First-principles data

## amorphous phase of In-Ga-Zn-O with 1:2:1 cation stoichiometry, O atom (bonded to 1 Ga and 2 Zn; 2.99 Å from the defect) at interstitial H (charge -1; as a hydroxyl; nearest metals Ga at 2.5 Å, Ga at 2.6 Å, Ga at 2.9 Å, Ga at 3.0 Å and Zn at 3.2 Å)
HSE06 on r2SCAN geometries results
remark: such values missed their lab check; a learned potential made the glass; metals trap two of the electrons, and in HSE06 such forms are almost never as stable as charge +1
quadrupole coupling C_Q of ¹⁷O: 5.75 MHz

## monoclinic ZrO2 (P21/c), Nb on Zr's site next to Si on Zr's site, charge -1, C1 symmetry, local vibrational mode: the highest of 2, mainly a stretch of O-Si
HSE06 at r2SCAN's lattice results
remark: its lab check passed, but had no case like this
harmonic wavenumber: 946 cm-1

## reaction Al(CH2CHCH2)(N(CH3)2)2* → Al(CH2CHCH2)(N(CH3)2)* + N(CH3)2* on Al/Co-terminated CoAl(110)
harmonic transition-state theory on optB88-vdW//rev-vdW-DF2 results
remark: the same calculation in rev-vdW-DF2 missed its lab check on barriers
log10 of the backward rate constant in s⁻¹ (300 °C, per site at unit coverages): 9.8
log10 of the reaction probability per collision from the gas (300 °C): 0.0

## Zr (P63/mmc), Si diffusion via vacancies, on Zr's site, paired with a vacancy of Zr
PBEsol on r2SCAN geometries results
remark: the same calculation in r2SCAN missed its lab check on differences between solutes
activation energy of diffusion with equilibrium vacancies: 3.36 eV
activation energy of diffusion at a fixed vacancy concentration: 1.18 eV